We ran HSE06 hybrid DFT on a (100)-oriented FeRhCu₂ surface [I4̄m2, #119] (t_film = 5.5 Å) and found that its theoretical band-gap energy is 0.0 eV.